orthorhombic Ru2CuAl3 (space group Amm2, No. 38) by BLYP => density of electronic states g(E) within roughly 0.2 eV on either side of the Fermi level 0.446 states/eV per atom
rocksalt GaTe (space group Fm-3m, No. 225) by rMS-RPBEl => density of electronic states g(E) within roughly 0.2 eV on either side of the Fermi level 0.392 states/eV per atom, mean Fermi speed 11.71 10⁵ m/s
trigonal HfMoSe2Te2 (space group P3m1, No. 156) by vdW-DF3-opt2 => density of electronic states g(E) within roughly 0.2 eV on either side of the Fermi level 0.348 states/eV per atom
trigonal TiMoP2 (space group P-3m1, No. 164) by MS2 => density of electronic states g(E) within roughly 0.2 eV on either side of the Fermi level 0.417 states/eV per atom, mean Fermi speed 3.126 10⁵ m/s
tetragonal CaMgAu2 (space group P4/mmm, No. 123) by DFT (r2SCAN) => density of electronic states g(E) within roughly 0.2 eV on either side of the Fermi level 0.386 states/eV per atom, mean Fermi speed 8.652 10⁵ m/s
hexagonal Mn3Ge, -1.2% biaxial strain in the (11-20) plane by r2SCAN+rVV10 => density of electronic states g(E) within roughly 0.2 eV on either side of the Fermi level 0.676 states/eV per atom, spin polarisation near the Fermi level -17.06 %, maximum local spin moment 3.487 μB [expt.: unstrained Mn3Ge (hexagonal, P63/mmc): ordered moment 2 μB (for Mn, neutron diffraction)]
cubic ScTiMo4 (space group F-43m, No. 216), on the lattice of ScHfMo4 by vdW-DF => density of electronic states g(E) within roughly 0.2 eV on either side of the Fermi level 0.841 states/eV per atom
trigonal TiNb2MoN4 (space group P3m1, No. 156) by hybrid DFT (HSE06) => density of electronic states g(E) within roughly 0.2 eV on either side of the Fermi level 0.297 states/eV per atom
tetragonal Ru3Zn (space group P4/mmm, No. 123) by DFT (PBEsol) => density of electronic states g(E) within roughly 0.2 eV on either side of the Fermi level 1.117 states/eV per atom, mean Fermi speed 3.881 10⁵ m/s, Voigt–Reuss–Hill shear modulus 120.4 GPa, Young's modulus (Voigt–Reuss–Hill average) 312.2 GPa, C11 467.0 GPa, C12 122.5 GPa
tetragonal SrZn2InSi (space group I4mm, No. 107) by WC => density of electronic states g(E) within roughly 0.2 eV on either side of the Fermi level 0.235 states/eV per atom
tetragonal PdPb2 (space group I4/mcm, No. 140), on the lattice of PdIn2 by DFT (r2SCAN) => density of electronic states g(E) within roughly 0.2 eV on either side of the Fermi level 0.418 states/eV per atom
Ta3Ge4Si2 (space group C222) by DFT (r2SCAN) => density of electronic states g(E) within roughly 0.2 eV on either side of the Fermi level 0.326 states/eV per atom